* Ta3Mo2 in I4/mmm: GGA-PBEsol compression modulus 237 GPa
* HfK₂Se₄Sn in P2/m: GGA-PBEsol compression modulus 38 GPa